Computed values

cubic NW (Pm-3m), Ga substitutional on W, rich limits set by the pure elements or spontaneous vacancies, ignoring other compounds by PBEsol on r2SCAN geometries (remark: not checked against measurements) → solution energy (W-rich, Ga from bulk Ga) 2.73 eV, solution energy (N-rich, Ga from bulk Ga) 1.63 eV
cubic AlRu (Pm-3m), Cr substitutional on Al, rich limits set by the pure elements or spontaneous vacancies, ignoring other compounds by r²SCAN (remark: not checked against measurements) → solution energy (Ru-rich, Cr from bulk Cr) -0.07 eV, solution energy (Al-rich, Cr from bulk Cr) 1.36 eV